{"formula": "adsorbate-free Si(100) with buckled Si-Si dimers in a p(2×2) arrangement", "case": "surface Si atom (bonded to 3 Si, and to O of the adsorbate; 0.3 Å below the adsorbate-free surface's top heavy atom) beside intact adsorbed AlMe2(OiPr), coverage 0.85 × 10¹⁴ cm⁻²", "xc": "HSE06 ΔSCF on r2SCAN+rVV10 geometries", "remark": "its lab check passed, but had no case like this; at best metastable, as a reacted form is lower", "Si 2p3/2 binding energy (referenced to the vacuum level of the adsorbate-free surface, calibrated to one measured line) [eV]": 105.17, "Si 2p3/2 chemical shift referenced to the substrate's own Si 2p3/2 line [eV]": 0.88}
{"formula": "dried amorphous SiO₂ substrate with exposed, strained silicon sites and 1.4 × 10¹⁴ free OH groups per cm²", "case": "surface Si atom (bonded to 4 O, and to Cl of the adsorbate; 1.5 Å below the adsorbate-free surface's top heavy atom) beside intact adsorbed MoOCl4, coverage 0.69 × 10¹⁴ cm⁻²", "xc": "HSE06 ΔSCF on r2SCAN+rVV10 geometries", "remark": "its lab check passed, but had no case like this; one small patch, and a learned potential made the glass; the surface is metastable, as it has a lower form; at best metastable, as a reacted form is lower", "Si 2p3/2 binding energy (referenced to the vacuum level of the adsorbate-free surface, calibrated to one measured line) [eV]": 109.82, "Si 2p3/2 chemical shift referenced to the substrate's own Si 2p3/2 line [eV]": 0.97}